First-principles data

At the r²SCAN+SOC level, Mo substituting for Pt in PtIn2 in Fm-3m (1 in 8) (remark: doubtful) shows an energy of substitution of 3.6 eV.